Simulation summary

crystal & space group & system & method & remark & result \\
\hline
orthorhombic Ta$_{2}$O$_{5}$ & Pmmn & Mn$_\text{Ta}$ defect, doped with 25% manganese & PBEsol+SOC & - & total magnetic moment per cell 1.999 μ_B; largest on-site spin moment 1.950 μ_B; maximum magnitude of the site-projected orbital moment 0.027 μ_B \\
tetragonal La$_{2}$MoO$_{5}$ & I4/m & Nb$_\text{Mo}$ defect, sublattice concentration 1/4 & TASK & doubtful: the run may have ended in a false, metastable or unconverged electronic or spin state & total magnetic moment per cell 2.995 μ_B; largest on-site spin moment 0.623 μ_B \\
tetragonal Cu$_{4}$CrSe$_{4}$ & I-42m & Cu$_\text{Se}$[0] defect, simulation box of 36 atoms & HSE06 & - & total magnetic moment per cell 9 μ_B; largest on-site spin moment 3.382 μ_B \\
orthorhombic KNaPtTe$_{2}$ & Cmc2$_{1}$ & Sb$_\text{Te}$ defect (7-fold site), sublattice concentration 1/12 & PBEsol & - & total magnetic moment per cell 0.991 μ_B; largest on-site spin moment 0.203 μ_B \\
AgS2 & Cc & Cl substituting for S (site 3 of 4), 1 in 32 & WC & - & total magnetic moment per cell 1 μ_B; largest on-site spin moment 0.332 μ_B \\
Na2FeBr4 & Cmmm & Cl substituting for Br (5-fold site), 25% Cl & optB86b-vdW+U & - & total magnetic moment per cell 4 μ_B; largest on-site spin moment 3.751 μ_B \\
ilmenite-type ZnTiO$_{3}$ & R-3 & Co$_\text{Zn}$ defect, sublattice concentration 1/8 & PBEsol & - & total magnetic moment per cell 3 μ_B; largest on-site spin moment 2.503 μ_B \\
rhombohedral NiCdF$_{6}$ & R-3 & Ni$_\text{i}$[0] defect, simulation box of 32 atoms & PBEsol & - & total magnetic moment per cell 4.002 μ_B; largest on-site spin moment 1.535 μ_B \\